First-principles data

Formula & Symmetry & Case & Theory & Remark & Result \\
\hline
ZrSnSSe$_{3}$ & - & two-dimensional (2D) nanosheet, uniaxially strained in-plane by +1%, normal to a shortest lattice vector & HSE06 hybrid DFT & - & EA 5.74 eV \\
Mn5Au & P-62m & - & DFT (PBEsol) & - & density of electronic states g(E) within roughly 0.2 eV on either side of the Fermi level 1.208 states/eV per atom; spin polarisation in the vicinity of the Fermi level -4.86 %; polycrystalline shear modulus in the Voigt-Reuss-Hill approximation 123.2 GPa; Young's modulus E in the Hill approximation 319.4 GPa; c$_{11}$ 412.2 GPa; c$_{12}$ 211.9 GPa \\
Co$_{3}$NP & Cmcm & - & HSE06 hybrid DFT & - & theoretical energy band gap 0.00 eV \\
Na2MnSnO4 & P2/m & spins alternating (010) planes & r2SCAN meta-GGA & - & theoretical density 4.985 g/cm3; mean nearest-neighbour (NN) spacing 2.175 Å \\
TaGeSe$_{2}$ & P6$_{3}$/mmc & - & DFT (PBEsol) & - & bulk modulus 73 GPa \\
BeCdSe$_{2}$ & I$\bar{4}$2d & - & r2SCAN meta-GGA & - & electron effective mass 0.18 m_0 \\
CdHg$_{3}$S$_{4}$ & Pc & - & DFT-LDA & doubtful: it includes the strain energy of another functional's geometry & configurational energy (I$\bar{4}$2m ordering taken as zero) -0.670 meV per atom \\
In$_{3}$Al$_{3}$P$_{4}$As$_{2}$ & P3m1 & (0001) biaxial strain, ε = +2% & DD-r2SCANH & - & theoretical energy band gap 1.86 eV \\
Mg2AgBr5 & Cmcm & - & PET-MAD-S 1.6 (machine-learned potential) & without LO-TO splitting & highest-frequency Γ mode without LO–TO splitting 275 cm-1 \\
MnFeSi$_{2}$ & Fm$\bar{3}$m & - & PBEsol+SOC & - & theoretical energy band gap 0.00 eV \\
BaCaPb & Pnma & (100) biaxial strain, ε = -1.5% & HSE06 hybrid DFT & - & theoretical energy band gap 0.67 eV \\
Pb$_{2}$BiTaO$_{6}$ & C2/m & (100) biaxial strain, ε = -3% & DFT (PBEsol) & - & lattice constant a 10.09 Å; b-axis length 5.696 Å; c-axis length 5.907 Å; theoretical density 10.42 g/cm3; mean nearest-neighbour (NN) spacing 2.114 Å; minimum distance from Pb to its nearest neighbors 2.490 Å \\